MgCdZn4Te6 (P3m1) was studied in DFT (PBEsol), where its C13 equals 28.46 GPa, its C33 equals 83.67 GPa, its C44 equals 15.80 GPa, its Poisson's ratio (Voigt–Reuss–Hill average) equals 0.318, its longitudinal sound velocity v_l (polycrystalline) equals 3.613 km/s and its transverse sound velocity v_t of the polycrystalline aggregate equals 1.868 km/s.
As1 Cs1 Zn1 (P6₃/mmc) was studied in vdW-DF-cx, where its C13 equals 11.93 GPa, its C33 equals 54.62 GPa, its C44 equals 17.65 GPa, its Poisson's ratio (Voigt–Reuss–Hill average) equals 0.224, its longitudinal sound velocity v_l (polycrystalline) equals 3.589 km/s and its transverse sound velocity v_t of the polycrystalline aggregate equals 2.141 km/s.
Within HSE06 hybrid DFT, Ca1 Ir1 La2 (R3m) is found to have a C13 of 13.90 GPa, a C33 of 29.59 GPa, a C44 of 7.16 GPa, a Poisson's ratio (Voigt–Reuss–Hill average) of 0.312, a longitudinal sound velocity v_l (polycrystalline) of 2.693 km/s and a transverse sound velocity v_t of the polycrystalline aggregate of 1.407 km/s.
Within DFT (PBEsol), TiRh2Li (P4/mmm) is found to have a C13 of 92.71 GPa, a C33 of 245.6 GPa, a C44 of 59.02 GPa, a ħω_p (directional average) of 5.528 eV, an ab-plane unscreened plasma frequency of 5.501 eV and a c-axis Drude plasma frequency of 5.582 eV.